Calculated properties

According to vdW-DF2, a (001)-oriented surface of MnP-type nickel monosilicide in Pnma (film thickness 8.3 Å) has a density of states within about 0.2 eV of the Fermi level of 0.507 states/eV per atom.
According to LDA, 2H-tantalum(IV) sulfide has a density of states within about 0.4 eV of the Fermi level of 0.646 states/eV per atom.
At the r2SCAN+rVV10 level, Mn(Re) (7-fold site) in monoclinic rhenium(III) iodide in P21/m (1/6 substitution) shows a lattice constant a of 8.801 Å, a lattice constant b of 11.40 Å, a lattice constant c of 9.234 Å, a mean distance from the doped site to its 7 nearest neighbours of 2.684 Å and a change in volume per atom of -1.138 %.
At the PBEsol+D3(BJ) level, a (11-20)-oriented surface of rhombohedral ordered Mg0.25Hg0.75Te in R3m (film thickness 9.2 Å) shows an ionization energy of 5.14 eV.
According to HISS, the (110) surface of HfZr5In4 in P4/mmm (4.4 Å film) has a theoretical band gap of 0.00 eV.
At the HSE06 level, Pt(Mg) in tetragonal magnesium germanium diarsenide in I-42d (1/8 substitution) shows a theoretical gap between filled and empty levels of 0.421 eV.
According to r2SCAN+rVV10, a (100)-oriented surface of tetragonal CaNiRuGe2 in I-4m2 (film thickness 6.0 Å) has a density of states within about 0.2 eV of the Fermi level of 0.624 states/eV per atom.
At the LDA level, TaPt2Pd in Pmmn (remark: doubtful: it includes the strain energy of another functional's geometry) shows a formation energy of -0.71 eV per atom.
According to PBEsol+SOC, Co3PtAl4 in R3 has a magnetic moment of 0.10 μB per atom.
At the HSE06+D3(BJ) level, a sheet of Ta2W2O11 in R-3m (1 layer) shows an electron affinity of 5.67 eV.
At the HSE06 level, a (100)-oriented surface of orthorhombic CoNi in Pnma (film thickness 8.5 Å) shows a magnetic moment of 1.45 μB per atom.
According to HSE06+D3(BJ), V(Hf) (q = 0) in rhombohedral HfSn2S3Se3 in R3 (36-atom supercell) has a theoretical widest gap near the Fermi level of 0.417 eV, a theoretical gap between filled and empty levels of 0.000 eV, a net spin moment of the cell of 4 μB and a largest spin moment on one atom of 0.634 μB.
At the PBEsol level, trigonal ThPbBr6 in P-31c shows a volume of 36.0 Å³ per atom.
According to EAM (force field), tetragonal MgZrAg in P4/nmm (remark: doubtful: it relaxed to a cell whose proportions differ from the given one's by over 8%; without LO-TO splitting) has a highest zone-center phonon of 255 cm⁻¹.
At the PBEsol level, V(Si) (q = 0) (site 3 of 6) in trigonal ordered Ge0.25Si0.75 in P3m1 (supercell size: 32 atoms, chemical potential limit: Ge-rich) shows a formation energy of 3.14 eV.
According to GW (G₀W₀@PBEsol), CaAg2Se2 in P-3m1 has a theoretical smallest direct gap of 1.156 eV.
At the rev-vdW-DF2 level, vanadium replacing ruthenium in orthorhombic ruthenium diboride (1/8 substitution) (remark: doubtful: it includes the strain energy of another functional's geometry) shows a substitution energy of -1.07 eV.
According to LDA, MgCu2SnTe4 in P-42m (remark: doubtful: the average over energy may be far from the value at the Fermi level itself, and can even change the other way) has a density of states within about 0.4 eV of the Fermi level of 0.258 states/eV per atom.
According to WC, orthorhombic PbSn2SSe2 in Fmmm has a theoretical band gap of 0.00 eV.
According to HSE06, orthorhombic BeCd4Te5 in Imm2 has a lattice constant a of 4.482 Å, a lattice constant b of 22.57 Å, a lattice constant c of 6.396 Å, a density of 5.629 g/cm³, a mean distance to the nearest neighbour of 2.682 Å and a shortest distance between two atoms of 2.442 Å.
According to SevenNet-0 (machine-learned potential), Sn(Al) in tetragonal Pd2Au2Al in I4/mmm (1/5 substitution) has a substitution energy of 1.35 eV.
According to vdW-DF2, In substituting for Hg in AgHg2AlSe4 in I-42m (1 in 8) (remark: doubtful: it includes the strain energy of another functional's geometry) has a substitution energy of -1.02 eV.
According to BLYP, orthorhombic Ti6W3Co2Ni in Cmmm has a density of states within about 0.4 eV of the Fermi level of 0.913 states/eV per atom.
At the HISS level, a (0001)-cut slab of Au3Sb2 (~8 Å thick, outermost Au replaced by Pt) shows a theoretical band gap of 0.00 eV.